DFT results

- Al5BP6 (space group Cm), neutral Al interstitial, 36-atom cell, from the pure elements: MACE-MPA-0 (machine-learned potential) E<sub>form</sub> 0.37 eV
- orthorhombic Ge1 Hg1 Se2 (space group Pmn2<sub>1</sub>): PW91 hole effective mass m<sub>h</sub>* harmonically averaged over directions 0.297 m_0
- monoclinic Hf1 N4 Ti3 (space group C2/m): DFT-PBEsol N(E) within ~0.4 eV of E<sub>F</sub> 0.397 states/eV per atom
- tetragonal Al2 As3 Ga1 (space group I-4m2), (100) facet, 4.1-Å-thick slab: DFT-PBE E<sub>surf</sub> 0.53 J m-2
- PdNiSi2 (space group Pmn21): DFT-PBEsol cell parameter a 3.390 angstrom, unit-cell edge length b 5.366 angstrom, c-axis length 5.823 angstrom
- beta-AlGaO<sub>3</sub> (space group C2/m): DFT-PBE E<sub>form</sub> -2.41 eV per atom
- tetragonal Pb3 S1 Se1 Te1 (space group I4mm): DFT-PBEsol (remark: doubtful: the gap is so narrow that the bands may be inverted) electron band mass 0.50 m_0
- Si, (001) facet, slab thickness 16.3 Å, H-passivated: DFT-PBE CBM depth below vacuum 3.91 eV